formula, symmetry, method, result
fluorite-type nickel disilicide, -, PBE, elastic constant C44 69.46 GPa
Ca3Ag3PBi2, No. 174, PET-OMat-S (machine-learned potential), elastic constant C44 28.55 GPa; Poisson's ratio (Hill average) 0.284; longitudinal speed of sound in a polycrystal 3.523 km/s; transverse speed of sound in a polycrystal 1.934 km/s; elastic Debye temperature 220.3 K
In2PSb, No. 115, MACE-MPA-0+D3(BJ) (machine-learned potential), elastic constant C44 26.93 GPa; Poisson's ratio (Hill average) 0.346; Vickers hardness (empirical estimate) 2.787 GPa; longitudinal speed of sound in a polycrystal 3.852 km/s; transverse speed of sound in a polycrystal 1.871 km/s; elastic Debye temperature 201.2 K
InGaSb2, No. 156, PBEsol, elastic constant C44 19.75 GPa; Poisson's ratio (Hill average) 0.277; Vickers hardness (empirical estimate) 3.637 GPa; longitudinal speed of sound in a polycrystal 3.723 km/s; transverse speed of sound in a polycrystal 2.069 km/s; elastic Debye temperature 217.1 K
Cd2Mg2S3Te, No. 156, MACE-MPA-0 (machine-learned potential), elastic constant C44 13.21 GPa; Poisson's ratio (Hill average) 0.356; longitudinal speed of sound in a polycrystal 4.099 km/s; transverse speed of sound in a polycrystal 1.940 km/s; elastic Debye temperature 216.6 K
Mn3CoO4, R-3m, MACE-MPA-0 (machine-learned potential), elastic constant C44 54.08 GPa
Al2AsSb, No. 115, PET-OMAD-S+D3(BJ) (machine-learned potential), elastic constant C44 42.85 GPa; Poisson's ratio (Hill average) 0.279; Vickers hardness (empirical estimate) 4.877 GPa; longitudinal speed of sound in a polycrystal 5.039 km/s; transverse speed of sound in a polycrystal 2.792 km/s; elastic Debye temperature 316.2 K
In2CS, No. 156, PET-OMat-S (machine-learned potential), elastic constant C44 23.07 GPa; Poisson's ratio (Hill average) 0.273; longitudinal speed of sound in a polycrystal 4.488 km/s; transverse speed of sound in a polycrystal 2.507 km/s; elastic Debye temperature 299.1 K